Calculated properties

We ran PET-OMat-S (machine-learned potential) on Ge4Hf4Ni [C2/m, No. 12] and found that its enthalpy of formation is -0.64 eV per atom.
When AsBiSr [Cmcm, No. 63] is calculated with MACE-MPA-0 (machine-learned potential), the enthalpy of formation is -0.68 eV per atom.
We ran AM05 on Ta2W5 [C2/m, No. 12] (remark: doubtful: it includes the strain energy of another functional's geometry) and found that its enthalpy of formation is -0.09 eV per atom.
When Co4GaY4 [C2/m, No. 12] is calculated with MACE-MPA-0 (machine-learned potential), the enthalpy of formation is -0.31 eV per atom.
We ran AM05 on MgSe4SiTl2 [I-42m, No. 121] and found that its enthalpy of formation is -0.68 eV per atom.
We ran GAM on CoGeMn [Pnma, No. 62] (remark: doubtful: it includes the strain energy of another functional's geometry) and found that its enthalpy of formation is -0.24 eV per atom.
When O3RuSr [Imma, No. 74] is calculated with OFR2, the enthalpy of formation is -1.95 eV per atom.
We ran WC on Mo2Ta [P4/mmm, No. 123] (remark: doubtful: it includes the strain energy of another functional's geometry) and found that its enthalpy of formation is -0.15 eV per atom.
We ran MACE-MPA-0 (machine-learned potential) on Ca4CoIrRu2Sn8 [Cm, No. 8] and found that its enthalpy of formation is -0.45 eV per atom.
When HfAuN [R-3m] is calculated with HSE (remark: doubtful: it includes the strain energy of another functional's geometry), the enthalpy of formation is -1.10 eV per atom.
When Ni2PtF8 [C2/m] is calculated with GGA-PBEsol (remark: not the ground state), the enthalpy of formation is -1.45 eV per atom.
We ran r²SCAN+D3(BJ) on a 2D slab of AgGaP2S6 [C2, No. 5] (1L) and found that its enthalpy of formation is -0.41 eV per atom.
When Cd4Mg2Se3Te3 [P1, No. 1] is calculated with r²SCAN, the enthalpy of formation is -0.85 eV per atom.
We ran MACE-MPA-0 (machine-learned potential) on Co3NiPt3 [R3m, No. 160] and found that its enthalpy of formation is 0.00 eV per atom.
When C2CuNa [P4/mmm, No. 123] is calculated with HSE, the enthalpy of formation is 0.29 eV per atom.
We ran r²SCAN+SOC on BaCu2Ga5 [Immm] (remark: doubtful: it includes the strain energy of another functional's geometry) and found that its enthalpy of formation is -0.30 eV per atom.